First-principles data

PBEsol run on Al3 Mg1 in R-3m, No. 166, (10-17)-oriented surface finished: surface energy = 0.85 J/m2
r2SCAN run on Mg1 Po1 in R-3m, No. 166 finished: density = 6.71 g/cm^3, E_hull (compound itself excluded from the hull) = 55 meV atom⁻¹, E_coh per atom = 2.66 eV per atom [experiment: Mg1 Po1 (NiAs type, P63/mmc): density = 6.7 g/cm³ (calculated from lattice parameters)]
r2SCAN run on BaPd5 in P6/mmm finished: calculated band-gap energy = 0.00 eV
r2SCAN run on NbMoC2 in P63/mmc finished: magnetic moment per atom = 0.00 Bohr magnetons per atom
r2SCAN+U run on Na3CaFe2(PO4)3 in Cmcm finished: formation enthalpy = -2.52 eV per atom
r2SCAN run on As1 S3 Sc4 in I4/mmm, No. 139 finished: bulk modulus B0 = 101 GPa
r2SCAN run on Hf2TiC3 in P-3m1 finished: minimum over directions of the r2SCAN phonon-limited resistivity ρ at 300 K = 13.49 uOhm cm, resistivity anisotropy ρ_max/ρ_min (r2SCAN) = 1.08, r2SCAN electron-phonon resistivity at 77 K in the Ziman approximation = 0.88 uOhm cm, relative temperature coefficient of the electron-phonon resistivity, d(ln ρ)/dT, at 300 K = 0.511 % per K, electron transport lifetime τtr at 300 K (Drude model, r2SCAN) = 24.9 fs, plasma energy ħω_p (r2SCAN) = 3.73 eV
r2SCAN run on Al5 Ga1 V2 in P4/mmm, No. 123 finished: cell volume per atom = 14.4 A^3/atom
r2SCANh run on Ge2 Si1 in P4_32_12, No. 96 finished: cell volume per atom = 19.9 A^3/atom
r2SCAN+rVV10 run on BaCaPH in R3m finished: density = 3.29 g/cm^3, E_hull (compound itself excluded from the hull) = 152 meV atom⁻¹, E_coh per atom = 3.53 eV per atom
r2SCAN run on Lu3 Se2 Sn1 in Immm, No. 71, (130)-oriented surface finished: surface energy = 0.58 J/m2
PBEsol run on C3 Cr2 U2 in C2/m, No. 12 finished: density = 12.54 g/cm^3, E_hull (compound itself excluded from the hull) = -95 meV atom⁻¹, density of states at the Fermi level = 0.88 per eV per atom